Simulation summary

crystal & space group & case & method & remark & result & expt. \\
\hline
Zr$_3$PtAl$_3$Ge$_2$ & No. 189 & - & r2SCAN & - & basal-plane ρ$_e$-ph at 300 K 135.9 uOhm cm; ρ$_c$ (phonon-limited, 300 K) 303.6 uOhm cm; λ 1.220; 300 K electron mean free path 1.821 nm & - \\
Ta$_5$Mo & No. 164 & - & r2SCAN & - & basal-plane ρ$_e$-ph at 300 K 18.00 uOhm cm; ρ$_c$ (phonon-limited, 300 K) 20.00 uOhm cm; λ 0.681; 300 K electron mean free path 4.182 nm & - \\
TiPt$_2$Ni & No. 139 & - & PBEsol & - & basal-plane ρ$_e$-ph at 300 K 18.32 uOhm cm; ρ$_c$ (phonon-limited, 300 K) 11.04 uOhm cm; λ 0.200; 300 K electron mean free path 9.555 nm & - \\
NiAl5 & I4/mcm & - & r2SCAN & - & basal-plane ρ$_e$-ph at 300 K 18.52 uOhm cm; ρ$_c$ (phonon-limited, 300 K) 9.551 uOhm cm; λ 0.261; 300 K electron mean free path 13.97 nm & - \\
Pd2NiSn & P4/mmm & - & PBEsol & doubtful & basal-plane ρ$_e$-ph at 300 K 55.98 uOhm cm; ρ$_c$ (phonon-limited, 300 K) 47.04 uOhm cm; λ 0.153; 300 K electron mean free path 14.61 nm & - \\
YAlGe & No. 189 & - & PBEsol & doubtful & basal-plane ρ$_e$-ph at 300 K 120.3 uOhm cm; ρ$_c$ (phonon-limited, 300 K) 80.49 uOhm cm; λ 0.406; 300 K electron mean free path 4.503 nm & - \\
ZnGeAs$_2$ & No. 160 & - & r2SCAN & doubtful & basal-plane ρ$_e$-ph at 300 K 59.87 uOhm cm; ρ$_c$ (phonon-limited, 300 K) 118.2 uOhm cm; λ 0.171; 300 K electron mean free path 12.90 nm & - \\
BaSrNi2Si2 & P4mm & on the lattice of BaCaNi2Si2 & PBEsol & - & basal-plane ρ$_e$-ph at 300 K 31.34 uOhm cm; ρ$_c$ (phonon-limited, 300 K) 96.08 uOhm cm; λ 0.552; 300 K electron mean free path 4.164 nm & - \\
Pd$_3$Sn & No. 139 & cell parameters taken from Ni$_3$Sn & r2SCAN & - & basal-plane ρ$_e$-ph at 300 K 2.919 uOhm cm; ρ$_c$ (phonon-limited, 300 K) 1.661 uOhm cm; λ 0.114; 300 K electron mean free path 41.47 nm & - \\
V$_6$N$_2$O & No. 162 & - & r2SCAN & - & basal-plane ρ$_e$-ph at 300 K 35.14 uOhm cm; ρ$_c$ (phonon-limited, 300 K) 25.31 uOhm cm; λ 0.635; 300 K electron mean free path 2.888 nm & - \\
BaGe$_2$ & No. 166 & - & PBEsol & doubtful & basal-plane ρ$_e$-ph at 300 K 62.81 uOhm cm; ρ$_c$ (phonon-limited, 300 K) 34.32 uOhm cm; λ 0.119; 300 K electron mean free path 14.46 nm & - \\
Co$_2$GaGe$_2$ & No. 164 & - & r2SCAN & - & basal-plane ρ$_e$-ph at 300 K 10.24 uOhm cm; ρ$_c$ (phonon-limited, 300 K) 20.18 uOhm cm; λ 0.178; 300 K electron mean free path 14.56 nm & - \\
L11 PtPd & R-3m & - & r2SCAN & - & basal-plane ρ$_e$-ph at 300 K 9.437 uOhm cm; ρ$_c$ (phonon-limited, 300 K) 10.32 uOhm cm; λ 0.452; 300 K electron mean free path 6.580 nm & - \\
TiTa$_3$Zr$_2$N$_6$ & No. 155 & - & r2SCAN & - & basal-plane ρ$_e$-ph at 300 K 59.59 uOhm cm; ρ$_c$ (phonon-limited, 300 K) 22.45 uOhm cm; λ 0.613; 300 K electron mean free path 3.976 nm & - \\
BaMgAu & P4/nmm & - & r2SCAN & - & basal-plane ρ$_e$-ph at 300 K 25.13 uOhm cm; λ 0.451; 300 K electron mean free path 5.805 nm & - \\
W5Mo & P-3m1 & on the lattice of Ta5Mo & r2SCAN & - & basal-plane ρ$_e$-ph at 300 K 8.650 uOhm cm; ρ$_c$ (phonon-limited, 300 K) 8.701 uOhm cm; λ 0.333; 300 K electron mean free path 12.61 nm & - \\
Zr$_2$Cu$_2$Ag$_2$InAl & No. 115 & cell parameters taken from Zr$_2$Pd$_2$Ag$_2$InAl & r2SCAN & - & basal-plane ρ$_e$-ph at 300 K 27.02 uOhm cm; ρ$_c$ (phonon-limited, 300 K) 26.45 uOhm cm; λ 0.460; 300 K electron mean free path 5.574 nm & - \\
Ca$_2$PdAl$_3$ & No. 166 & - & r2SCAN & - & basal-plane ρ$_e$-ph at 300 K 14.83 uOhm cm; ρ$_c$ (phonon-limited, 300 K) 15.10 uOhm cm; λ 0.329; 300 K electron mean free path 10.19 nm & - \\
MoRu$_3$ & No. 139 & - & r2SCAN & - & basal-plane ρ$_e$-ph at 300 K 15.32 uOhm cm; ρ$_c$ (phonon-limited, 300 K) 12.85 uOhm cm; λ 0.707; 300 K electron mean free path 5.195 nm & - \\
Ta$_2$AlC MAX phase & - & - & r2SCAN & - & basal-plane ρ$_e$-ph at 300 K 9.847 uOhm cm; ρ$_c$ (phonon-limited, 300 K) 53.47 uOhm cm; λ 0.319; 300 K electron mean free path 10.76 nm & resistivity 23 μΩ cm (273 K), resistivity 25.6 μΩ cm (ceramic) \\
TiPd$_2$Cu & No. 139 & - & r2SCAN & - & basal-plane ρ$_e$-ph at 300 K 15.55 uOhm cm; ρ$_c$ (phonon-limited, 300 K) 7.791 uOhm cm; λ 0.174; 300 K electron mean free path 11.46 nm & - \\
WC-type MoP & - & - & PBEsol & - & basal-plane ρ$_e$-ph at 300 K 11.42 uOhm cm; ρ$_c$ (phonon-limited, 300 K) 8.341 uOhm cm; λ 0.268; 300 K electron mean free path 11.23 nm & - \\
BaGa$_4$ & No. 139 & - & PBEsol & - & basal-plane ρ$_e$-ph at 300 K 16.97 uOhm cm; ρ$_c$ (phonon-limited, 300 K) 31.99 uOhm cm; λ 0.414; 300 K electron mean free path 9.712 nm & - \\
Hf$_4$SiC$_2$As & No. 187 & - & r2SCAN & - & basal-plane ρ$_e$-ph at 300 K 25.19 uOhm cm; ρ$_c$ (phonon-limited, 300 K) 92.00 uOhm cm; λ 0.384; 300 K electron mean free path 6.454 nm & - \\